Crystal, Symmetry, Theory, Average volume per atom [Å³/atom]
Sr2LuSbO6, C2/m, PBEsol, 13.7